Task: estimate the r2SCAN+rVV10 result for Au(111) on top of Al2O3(0001) (corundum structure).
Answer: spacing 2.32 Å